First-principles data

PBE0-D3(BJ)//ωB97X-D3(BJ) predicts that Rh(CH2CHCH2)(CO)2 + N2H4 → Rh(NH2NH)(CO)2 + CH3CHCH2 (gas-phase protonolysis) (remark: the same calculation in ωB97M-V missed its lab check on transition metals' reaction enthalpies) has a Δ_rH(298 K) of 21.6 kJ mol⁻¹.
PBE0-D3(BJ)/SMD//B3LYP-D4 with 12 explicit outer waters predicts that the acid dissociation [SeO2(OH)2] ⇌ [SeO3(OH)]⁻ + H⁺ in water (remark: the same calculation in ωB97M-V/SMD missed its lab check; the method's mean absolute error on like measurements is 2.2 log units; a structure keeps a stray imaginary mode; a species often fell apart among outer waters) has a pK_a at 25 °C of -3.1.
PBEsol on r²SCAN+rVV10 geometries predicts that an m-phase (P21/c) ZrO2(001) capacitor with Mo(110) top and bottom electrodes shorted together (8 cation planes thick, clamped to the polar phase's lattice, twofold axis a along the polar phase's long axis, bcc Mo strained to fit the film, abrupt single-domain model) (remark: not checked against measurements) has a total energy of the capacitor minus that of its polar-film counterpart of -21 meV per formula unit and a part of the energy relative to the polar capacitor that comes from the two interfaces and the field of 0.24 J/m².
r²SCAN+rVV10 predicts that a surface Cu atom (bonded to O; 2.8 Å below the adsorbate-free surface's top heavy atom) beside the adsorbed product of the step HfCl4 → HfCl3* + Cl* on clean (111) surface of Cu2O (at a coverage of 0.81/nm²) (remark: another termination may be more stable; the surface is metastable, as it has a lower form; the product may have lower forms) has a r(Cu-O) of 1.92 Å.
r²SCAN+rVV10 predicts that the reaction Al(iBu)3 → Al(iBu)2* + iBu* (Al(iBu)3 = triisobutylaluminium) on bare W(110) slab (simulation cell cross-section 1.48 nm²) (remark: not checked against measurements) has a reaction energy before product desorption, relative to the separated reactants of -3.81 eV.
a mean-field microkinetic model on r²SCAN+rVV10//rev-vdW-DF2 (worse than guessing on published processes) gives thermal ALD of Rh on Rh(111) from Rh(MeCp)(chd), then H2 (doses: 10 Pa for 2 s then 100 Pa for 10 s, with 5 s purges, chd: 1,3-cyclohexadiene) (remark: this model missed its lab check; the model has no sink for the precursor's carbon, so any that stays limits growth; no sign that the precursor is stable; the slab's lower magnetic state isn't used) a top of the ALD temperature window over a 50 to 400 °C sweep of 400 °C.
DD-r²SCAN predicts that Ir(i) in α-alumina (μ_tot(q = +1) = 0 μB, μ_tot(q = 0) = 1 μB) (remark: one charge is never the lowest (negative U); such values missed their lab check) has a vertical emission energy for radiative electron capture at charge state +1 of 1.40 eV, a vertical optical transition energy for electron ionization at q = 0 of 5.88 eV, a vertical emission energy for radiative hole capture at charge state 0 of 4.26 eV and a Franck-Condon photoionization energy for hole release from charge +1 of 8.74 eV.
PBEsol on HSE06 geometries predicts that interstitial Fe in diamond cubic Si (space group Fd-3m) (charge +1, spin 3/2, about C3v symmetry, nucleus: Si with 4 Si at 2.33 to 2.35 Å, 4.8 Å from the atom with the most spin) has a local spin population from Voronoi analysis of 0.025 electrons.
PBE0-D3(BJ)/SMD//B3LYP-D4 predicts that the aqueous cleavage of the Ga-N bond of Ga(OH)2(H2O)-NHGa(OH)2(H2O) (a cluster model of GaN) by HBr (3 further explicit waters, etchant at 1 mol/L, its parts already together, a path on which the metal first binds the new group) (remark: this method missed its lab check; the metal has fewer neighbors than in many solids, so may react far more easily than its film; the metal may hold too few waters; ωB97M-V's barriers on metals are below measured ones; forms with a further bridge, which can be much lower, were left out) has a Gibbs energy of activation at 25 °C taken as the largest increase from the reactants or any preceding minimum of 63.7 kJ mol⁻¹ and a log10 of the Eyring rate constant per bond (s⁻¹) at 25 °C and 1 M preassociated etchant of 1.6.
r²SCAN gives a Ga atom (bonded to 4 O at 1.85 to 1.89 Å) in amorphous In-Ga-Zn-O (In:Ga:Zn = 1:4:1) (no defects, quench #2) (remark: such values missed their lab check; a learned potential made the glass) a ⁷¹Ga NMR quadrupolar coupling parameter C_Q of -7.9 MHz and a η (EFG) of 0.85.
r²SCAN+rVV10//PBE0-D3(BJ) gives the gas-phase reaction Cu(Me-amd) → CuH + CH3NC(CH3)NCH2 (Me-amd: N,N'-dimethylacetamidinate) (remark: the same calculation in ωB97M-V missed its lab check on main-group barriers; the saddle lies below the separated products) an enthalpy of activation at 298 K for a single step of 16.1 kJ mol⁻¹.
ωB97X-D3(BJ) predicts that gaseous CF2=C=CF2⁺ (doublet, cation of: tetrafluoroallene) has a length of the shortest C-F bond of 1.263 Å, a longest C–F bond length of 1.273 Å and a length of the C-C bond of 1.362 Å.